Simulation summary

ErIrO4 (P21/c); r²SCAN; heat of formation: -2.15 eV atom⁻¹
Cu16Cd7FeO32 (I-4); r2SCAN+U; compression modulus: 152 GPa
Cd2ZnS3 (Cmc21), (110) slab; r2SCAN+rVV10; γ_surf: 0.57 J/m^2
SrSc2Pt3 (P4/mmm), (110) slab, slab: large; r²SCAN; r²SCAN adsorption energy of OH: -1.90 eV; r²SCAN adsorption energy of OOH: 1.46 eV; adsorption energy of OH relative to that of OOH at the r²SCAN level: -3.365 eV
Sc2Fe3Al (P63/mmc), (0001) slab; r²SCAN; r²SCAN adsorption energy E_ads of molecularly adsorbed H2O: -1.02 eV
monoclinic Y2O3; a learned potential, on slabs that it relaxed and DFT didn't; average surface energy of the equilibrium crystal shape from slabs relaxed with a machine-learned potential rather than DFT: 1.24 J/m^2; percentage area of the dominant form in the equilibrium habit, from slabs optimised with a machine-learned interatomic potential and not DFT: 26 %; equilibrium crystal shape (ECS) flatness (slabs relaxed by ML potential, not DFT): 1.26; Wulff shape elongation (MLIP-relaxed slabs, no DFT relaxation): 1.037; Wulff shape sphericity (MLIP-relaxed slabs, no DFT relaxation): 0.88
PtSb7Te16F48 (P1); r2SCAN+rVV10; mean atomic volume: 17.9 Å3/atom
BaTbAgTe3 (Cmcm); r²SCAN; mean atomic volume: 32.9 Å3/atom
Zn2SnO4 (R-3), (14-50) surface; r²SCAN; γ_surf: 1.00 J/m^2
MgZnS2 (P-4m2); HSE06; HSE06 main Raman peak position in the region above 50 cm⁻¹: 110 cm⁻¹; Raman scattering efficiency of the strongest peak above 50 cm⁻¹ (HSE06): 27.0 10⁻⁹ per cm and steradian; HSE06 differential Raman cross section per unit volume summed over all non-LO lines above 50 cm⁻¹: 36.1 10⁻⁹ per cm and steradian; area of the dominant Raman line normalised to that of the whole spectrum, from the HSE06 hybrid functional: 75 %; HSE06 maximum zone-center phonon frequency without the non-analytical term correction: 346 cm⁻¹
Ca2Ni21B6 (Fm-3m); r²SCAN; mean atomic volume: 10.2 Å3/atom
GeSb4Se7 (P-3m1); r2SCAN+rVV10; heat of formation: -0.26 eV atom⁻¹
ordered CuBSe0.5S1.5 (C2); r2SCAN+rVV10; mean atomic volume: 14.6 Å3/atom
KPrCdTe3 (Cmcm); r2SCAN+rVV10; mean atomic volume: 35.4 Å3/atom
Cr2SiO4 (Fddd); r²SCAN; maximum on-site magnetic moment: 2.88 Bohr magnetons; J_s: 0.00 T; magnetic energy difference ΔE = E_other − E_FM (lowest-energy other order): -220 meV per magnetic atom
Ga2GeTe (I-42d), (110) surface; the study of adsorption in HSE06+D4 (starting from r2SCAN+rVV10's structures); HSE06+D4 adsorption energy of hydrogen: 0.13 eV
Zn2AuAlS4 (I-42m); the RPA on the rivals' mixture (on r2SCAN's orbitals); ΔE_RPA relative to the competing phase mixture: 81 meV/atom
AgIn2AsS2 (I-4m2), hydrogen interstitial (H_i); r2SCAN+rVV10, against HSE06's band edges; formation energy of H_i⁺ at the VBM: 0.52 eV
NdNi2Ge2 (I4/mmm), (001) slab, sites: 1; RPA, on RPBE's structures; adsorption energy ΔE_ads of S at the random-phase approximation (RPA) level: -2.62 eV
YFe2GaC (Cmcm); r²SCAN; mean atomic volume: 14.3 Å3/atom
TiV2B (Cmcm), no spin; r²SCAN; mass density: 5.47 g/cm^3; atomization energy per atom: 5.44 eV atom⁻¹; N(E_F): 0.835 per eV per atom
MoCrB2 (Amm2), (111) surface, no spin; r²SCAN; γ_surf: 2.74 J/m^2
Pr2Rh3Ge (R-3m), (01-12) slab; RPBE; ΔE_ads of undissociated N2 at the RPBE level: -0.81 eV
AlSbI6 (P21/m), (110) slab; r2SCAN+rVV10; γ_surf: 0.11 J/m^2